Relaxed structures from a DFT study of Al on Ge's site next to N on Ge's site in Ge (Fd-3m)

They can include metastable forms and reference structures, such as a clean host or a free molecule. Learned potentials proposed many of the starting structures, and made any amorphous part.

A periodic cell (AlGe254N, charge -2), relaxed in r2SCAN:
256
Lattice="-11.3521 11.3521 11.3521 11.3521 -11.3521 11.3521 11.3521 11.3521 -11.3521" pbc="T T T"
Ge 12.762 9.934 -9.936
Ge 11.338 11.353 -8.515
Ge 9.933 9.921 -7.089
Ge 5.682 8.487 -5.656
Ge 11.358 8.515 -5.677
Ge 8.503 11.347 -5.686
Ge 9.929 7.098 -4.26
Ge 7.101 9.921 -4.256
Ge 9.927 12.765 -4.263
Ge 7.086 15.591 -4.285
Ge 18.438 4.249 -4.238
Ge 4.26 7.075 -4.242
Ge 5.675 11.353 -2.852
Ge 5.683 17.018 -2.854
Ge 2.831 2.832 -2.828
Ge 14.136 2.849 -2.846
Ge 5.671 5.661 -2.824
Ge 11.344 5.682 -2.846
Ge 17.016 5.682 -2.841
Ge 8.513 8.515 -2.831
Ge 19.774 2.817 -2.743
Ge 7.101 1.414 -1.41
Ge 12.823 1.401 -1.366
Ge 4.256 4.245 -1.405
Ge 9.91 4.272 -1.425
Ge 15.557 4.284 -1.45
Ge 7.085 7.098 -1.416
Ge 12.752 7.128 -1.437
Ge 4.253 9.935 -1.427
Ge 9.928 9.943 -1.418
Ge 7.092 12.777 -1.428
Ge 4.259 15.607 -1.429
Ge 18.299 1.4 -1.291
Ge 11.344 2.849 -0.054
Ge 8.533 0.002 0.005
Ge 19.811 -0.031 0.046
Ge 5.679 2.83 0.01
Ge 2.831 5.674 0.003
Ge 8.501 5.685 0.001
Ge 14.159 5.71 -0.03
Ge 5.667 8.519 -0.001
Ge 11.343 8.53 0.002
Ge 2.834 11.345 -0.002
Ge 8.508 11.361 -0.002
Ge 0.009 14.184 -0.007
Ge 5.683 14.198 -0.002
Ge 2.84 17.026 -0.006
Ge 16.694 2.797 0.131
Al 14.449 0.431 0.26
N 15.183 2.006 0.993
Ge 12.937 -1.269 1.417
Ge 4.254 1.415 1.425
Ge 9.961 1.426 1.414
Ge 21.253 1.411 1.421
Ge 18.342 4.175 1.445
Ge 1.408 4.255 1.421
Ge 7.097 4.255 1.426
Ge 12.739 4.284 1.367
Ge 4.252 7.095 1.422
Ge 9.926 7.103 1.417
Ge 15.6 7.095 1.411
Ge 1.407 9.92 1.419
Ge 7.091 9.936 1.419
Ge -1.415 12.77 1.417
Ge 4.263 12.767 1.417
Ge 1.432 15.597 1.418
Ge -1.405 18.427 1.423
Ge 18.428 -1.44 1.512
Ge 14.32 2.797 2.504
Ge 16.855 0.065 2.666
Ge 8.526 -2.837 2.84
Ge 5.68 -0.003 2.837
Ge 11.369 -0.027 2.826
Ge 2.835 2.846 2.846
Ge 8.527 2.831 2.831
Ge -0.016 5.666 2.846
Ge 5.675 5.677 2.842
Ge 11.348 5.682 2.827
Ge -2.832 8.519 2.844
Ge 2.832 8.511 2.845
Ge 8.51 8.519 2.841
Ge 5.674 11.349 2.843
Ge 0.004 11.353 2.841
Ge 2.848 14.182 2.841
Ge 0.013 17.014 2.834
Ge -2.818 19.839 2.845
Ge 14.197 -2.814 2.865
Ge 19.815 2.792 2.863
Ge 12.898 1.4 4.11
Ge 15.702 -1.44 4.239
Ge 18.383 1.295 4.194
Ge -1.448 4.239 4.248
Ge 9.951 4.249 4.249
Ge 15.634 4.175 4.152
Ge 12.775 7.085 4.249
Ge 1.422 18.45 4.248
Ge 7.1 -4.258 4.259
Ge 12.785 -4.256 4.257
Ge 4.256 -1.416 4.254
Ge 9.937 -1.412 4.258
Ge 1.409 1.424 4.255
Ge 7.101 1.419 4.255
Ge 4.253 4.273 4.274
Ge -4.251 7.109 4.263
Ge 1.41 7.093 4.265
Ge 7.096 7.094 4.263
Ge -1.408 9.935 4.268
Ge 4.254 9.932 4.267
Ge 9.936 9.935 4.259
Ge -4.255 12.772 4.26
Ge 1.427 12.766 4.264
Ge 7.092 12.772 4.264
Ge -1.416 15.603 4.253
Ge 4.264 15.607 4.26
Ge -4.247 18.434 4.268
Ge 14.235 -0.031 5.621
Ge 11.446 2.817 5.584
Ge 17.052 2.792 5.625
Ge 14.206 5.612 5.607
Ge 8.51 -5.685 5.689
Ge 14.182 -5.682 5.687
Ge 5.678 -2.833 5.673
Ge 11.355 -2.842 5.672
Ge 2.836 0.009 5.67
Ge 8.519 -0.002 5.676
Ge -0.009 2.845 5.679
Ge 5.68 2.841 5.674
Ge -2.837 5.677 5.678
Ge 2.842 5.706 5.707
Ge 8.526 5.668 5.672
Ge -5.671 8.519 5.683
Ge 0.016 8.524 5.699
Ge 5.678 8.515 5.688
Ge 11.357 8.506 5.674
Ge 8.513 11.35 5.682
Ge -2.833 11.357 5.682
Ge 2.842 11.354 5.695
Ge -0.003 14.189 5.672
Ge 5.669 14.183 5.69
Ge -2.837 17.016 5.678
Ge 2.838 17.037 5.664
Ge 9.985 1.421 7.042
Ge 12.762 -7.101 7.107
Ge 9.933 -4.257 7.096
Ge 4.254 -4.249 7.089
Ge 1.419 -1.409 7.091
Ge 7.096 -1.418 7.099
Ge 12.788 -1.411 7.065
Ge 4.256 1.425 7.094
Ge 15.61 1.411 7.064
Ge 12.785 4.244 7.07
Ge 1.414 4.269 7.1
Ge 7.098 4.26 7.094
Ge -1.415 7.098 7.1
Ge 4.25 7.145 7.149
Ge 9.933 7.096 7.096
Ge 15.609 7.059 7.055
Ge -4.247 9.935 7.107
Ge 1.433 9.943 7.135
Ge 7.095 9.941 7.1
Ge 12.762 9.933 7.1
Ge -7.098 12.77 7.1
Ge -1.409 12.769 7.106
Ge 4.251 12.778 7.124
Ge 9.879 12.774 7.148
Ge -4.262 15.603 7.099
Ge 1.412 15.625 7.073
Ge 11.333 -5.686 8.525
Ge 2.839 -2.822 8.506
Ge 8.511 -2.846 8.52
Ge 14.186 -2.841 8.505
Ge -0.001 0.007 8.514
Ge 5.677 0.005 8.513
Ge 11.366 -0.006 8.495
Ge -2.836 2.845 8.506
Ge 2.838 2.846 8.515
Ge 8.548 2.835 8.481
Ge 14.201 2.828 8.498
Ge 0.016 5.702 8.531
Ge 5.682 5.684 8.519
Ge 11.362 5.666 8.496
Ge -2.816 8.524 8.531
Ge 8.509 8.51 8.518
Ge 14.191 8.491 8.492
Ge 5.663 11.325 8.532
Ge 11.332 11.346 8.529
Ge -5.674 11.353 8.519
Ge 0.027 11.387 8.542
Ge -2.843 14.189 8.512
Ge 2.884 8.608 8.618
Ge 12.76 -9.937 9.94
Ge 9.907 -7.108 9.948
Ge 7.086 -4.267 9.938
Ge 12.764 -4.26 9.931
Ge 4.26 -1.413 9.935
Ge 9.938 -1.419 9.924
Ge 1.42 1.423 9.934
Ge 7.113 1.424 9.916
Ge 12.777 1.415 9.922
Ge -1.414 4.269 9.929
Ge 4.256 4.267 9.936
Ge 9.944 4.252 9.925
Ge -4.25 7.093 9.924
Ge 7.094 7.097 9.948
Ge 12.768 7.092 9.926
Ge -7.096 9.92 9.922
Ge -1.38 9.943 9.948
Ge 1.438 7.132 9.952
Ge 9.903 9.941 9.951
Ge 4.254 10.083 10.099
Ge 8.519 0.001 11.346
Ge 5.684 2.842 11.343
Ge 8.524 5.67 11.345
Ge -5.67 8.511 11.347
Ge 11.342 8.512 11.349
Ge -8.517 11.345 11.348
Ge 11.335 -8.524 11.364
Ge 8.444 -5.74 11.368
Ge 11.329 -2.861 11.354
Ge 5.675 -2.837 11.355
Ge 2.84 0.005 11.355
Ge 0.001 2.846 11.353
Ge -2.808 5.706 11.357
Ge 2.848 5.693 11.363
Ge 5.702 8.538 11.36
Ge 0.104 8.608 11.399
Ge 9.893 -4.293 12.772
Ge 1.42 -1.413 12.775
Ge 7.098 -1.416 12.772
Ge -1.421 1.425 12.771
Ge 4.259 1.425 12.774
Ge -4.241 4.273 12.767
Ge 1.421 4.267 12.771
Ge 7.095 4.261 12.769
Ge -7.093 7.096 12.767
Ge -1.366 7.145 12.765
Ge 4.262 7.125 12.777
Ge -4.248 9.932 12.768
Ge 5.682 -5.655 14.197
Ge 2.84 -2.837 14.19
Ge -0.002 0.005 14.192
Ge 5.677 0.003 14.192
Ge -2.841 2.841 14.195
Ge 2.828 2.842 14.198
Ge 8.512 2.839 14.185
Ge -5.673 5.677 14.19
Ge 0.004 5.684 14.197
Ge 5.672 5.685 14.187
Ge -8.516 8.519 14.182
Ge 4.257 -1.416 15.613
Ge 1.401 1.424 15.628
Ge -1.421 4.26 15.613
Ge 4.254 4.261 15.61
Ge 2.831 0.001 17.034
Ge 5.67 2.839 17.027
Ge -0.034 2.835 17.062
